DFT results

According to HSE06, tetragonal Sr<sub>4</sub>PBiSe in I4mm, no. 107 has a volumetric mass density of 4.248 g/cm^3, a mean NN distance of 2.970 angstrom, a lattice parameter a of 5.575 angstrom, a lattice constant c of 16.84 angstrom and a mean bond length between the Se site and its 5 nearest neighbours of 2.866 angstrom. According to r2SCAN, monoclinic CaFeRhP<sub>2</sub> in C2, no. 5 has a volumetric mass density of 5.784 g/cm^3, a mean NN distance of 2.378 angstrom, a lattice parameter a of 5.507 angstrom, a lattice parameter b of 16.56 angstrom, a lattice constant c of 5.630 angstrom and a ∠(a, c) of the conventional cell of 119.0 °. At the r2SCAN level, monoclinic TlCu<sub>7</sub>O<sub>4</sub> in C2/m, no. 12 shows a volumetric mass density of 6.798 g/cm^3, a mean NN distance of 1.901 angstrom, a lattice parameter a of 6.266 angstrom, a lattice parameter b of 6.030 angstrom, a lattice constant c of 9.394 angstrom and a ∠(a, c) of the conventional cell of 101.0 °. According to PBEsol, monoclinic LiC<sub>2</sub>Se<sub>2</sub> in C2/m, no. 12 has a volumetric mass density of 3.087 g/cm^3, a mean NN distance of 1.827 angstrom, a lattice parameter a of 7.306 angstrom, a lattice parameter b of 11.12 angstrom, a lattice constant c of 5.073 angstrom and an average distance from the Se site to the atoms in its nearest-neighbour shell of 1.808 angstrom. According to r2SCAN+D3(BJ), hexagonal Ga<sub>2</sub>Al<sub>3</sub>B<sub>3</sub>As<sub>8</sub> in P-6m2, no. 187 has a volumetric mass density of 4.056 g/cm^3, a mean NN distance of 2.246 angstrom, a lattice parameter a of 3.683 angstrom and a mean bond length between the As site and its 3 nearest neighbours of 2.246 angstrom. According to HSE06, Y3GaAl3P7 in R3m has a volumetric mass density of 3.068 g/cm^3, a mean NN distance of 2.456 angstrom, a lattice parameter a of 4.037 angstrom, a lattice constant c of 72.96 angstrom and a mean bond length between the Y site and its 4 nearest neighbours of 2.661 angstrom. At the r2SCAN level, monoclinic La<sub>2</sub>Mo<sub>2</sub>C<sub>3</sub> in C2/m, no. 12 shows a volumetric mass density of 7.249 g/cm^3, a mean NN distance of 2.220 angstrom, a lattice parameter a of 12.45 angstrom, a lattice parameter b of 3.481 angstrom, a lattice constant c of 6.004 angstrom and a ∠(a, c) of the conventional cell of 117.1 °. At the r2SCAN level, monoclinic RhPd<sub>2</sub>Pt<sub>2</sub> in C2/m, no. 12 shows a volumetric mass density of 15.80 g/cm^3, a mean NN distance of 2.742 angstrom, a lattice parameter a of 8.706 angstrom, a lattice parameter b of 3.902 angstrom, a lattice constant c of 6.162 angstrom and a ∠(a, c) of the conventional cell of 134.9 °. At the r2SCAN level, trigonal In<sub>4</sub>B<sub>2</sub>N<sub>3</sub>As<sub>3</sub> in P3m1, no. 156 shows a volumetric mass density of 5.979 g/cm^3, a mean NN distance of 2.049 angstrom, a lattice parameter a of 3.202 angstrom, a lattice constant c of 23.38 angstrom and a mean bond length between the B site and its 4 nearest neighbours of 1.983 angstrom. At the HSE06 level, rhombohedral Ga<sub>5</sub>AgSeS<sub>7</sub> in R3m, no. 160 shows a volumetric mass density of 4.585 g/cm^3, a mean NN distance of 2.383 angstrom, a lattice parameter a of 7.292 angstrom, a lattice constant c of 17.93 angstrom and an average distance from the Ga site to the atoms in its nearest-neighbour shell of 2.472 angstrom. At the PBEsol level, cubic MnCo<sub>2</sub>Al in Fm-3m, no. 225 (-1.6% biaxial strain in the (110) plane) shows a volumetric mass density of 7.632 g/cm^3, a mean NN distance of 2.396 angstrom, a distance from aluminum to the closest atom in its first coordination shell of 2.397 angstrom, a largest Al–ligand distance in the first coordination shell of 2.437 angstrom and an out-of-plane strain normal to (110) of 0.957 %. At the PBEsol level, orthorhombic NiPSiO in Pmc2<sub>1</sub>, no. 26 shows a volumetric mass density of 3.893 g/cm^3, a mean NN distance of 1.911 angstrom, a lattice parameter a of 3.579 angstrom, a lattice parameter b of 7.649 angstrom, a lattice constant c of 4.168 angstrom and a mean bond length between the Ni site and its 5 nearest neighbours of 2.321 angstrom. At the rVV10 level, orthorhombic TaMo<sub>2</sub>WTe<sub>8</sub> in Imm2, no. 44 shows a volumetric mass density of 8.021 g/cm^3, a mean NN distance of 2.774 angstrom, a lattice parameter a of 3.649 angstrom, a lattice parameter b of 28.37 angstrom, a lattice constant c of 6.309 angstrom and a mean bond length between the Mo site and its 6 nearest neighbours of 2.772 angstrom. According to rVV10, triclinic C<sub>8</sub>H<sub>5</sub>IN<sub>2</sub>O<sub>6</sub> in P-1, no. 2 has a volumetric mass density of 2.231 g/cm^3, a mean NN distance of 1.257 angstrom, a lattice parameter a of 4.836 angstrom, a lattice parameter b of 9.442 angstrom, a lattice constant c of 12.20 angstrom and an average distance from the I site to the atoms in its nearest-neighbour shell of 2.108 angstrom. According to r2SCAN, monoclinic Ca<sub>2</sub>LuAgTe<sub>4</sub> in P2/m, no. 10 has a volumetric mass density of 5.966 g/cm^3, a mean NN distance of 3.078 angstrom, a lattice parameter a of 7.615 angstrom, a lattice parameter b of 4.416 angstrom, a lattice constant c of 7.673 angstrom and a ∠(a, c) of the conventional cell of 109.6 °. According to PBEsol, tetragonal YMnCoGe<sub>2</sub> in I-4m2, no. 119 has a volumetric mass density of 7.319 g/cm^3, a mean NN distance of 2.493 angstrom, a lattice parameter a of 3.912 angstrom, a lattice constant c of 10.32 angstrom and a mean bond length between the Co site and its 4 nearest neighbours of 2.356 angstrom.